Calculated properties

a-Al2O3 with an OH site density of 7.2 sites/nm², MoO2Cl2 adsorbed on a full inhibitor layer of phenol (bound by phenol + OH* → C6H5O* + H2O; 3.6 per nm²), less one molecule per cell,, slab cell with a surface area of 1.11 nm² | rev-vdW-DF2//r2SCAN+rVV10 (remark: not checked against measurements; one patch of a glass that a learned potential made; the slab has a lower form) | molecular adsorption energy, E(surface + molecule) − E(surface) − E(molecule): -1.03 eV
one Zn atom on free-standing monolayer 1H-WS2 with one S vacancy in the upper face, where it lands from below | r2SCAN+rVV10 | Bader charge of Zn: 0.07 e | μ_Zn (Hirshfeld): 0.00 μ_B | net spin moment: 0 μ_B | shortest zinc–sulfur distance: 3.35 angstrom
Si, Ag_i center, q = +1 | HSE06 | isotropic on-site force constant of Ag: 5.7 eV/Å²
amorphous Si3N4 surface with 4.3 NH2 nm⁻² and 4.3 NH nm⁻², tetrakis(ethylmethylamido)hafnium adsorbed on a full inhibitor layer of acetylacetone (enol) (bound by Hacac + NH2* → C5H7O2* + NH3; 3.4 per nm²), less one molecule per cell,, slab cell with a surface area of 1.16 nm² | r2SCAN+rVV10 (remark: crowded by its periodic images; one patch of a glass that a learned potential made; the slab has a lower form) | d(Hf_mol···O_inh), shortest: 2.30 angstrom | precursor Hf height above the top non-hydrogen atom of the undisturbed layer: 2.4 angstrom | sum of the Bader net atomic charges over the adsorbed molecule: 0.01 e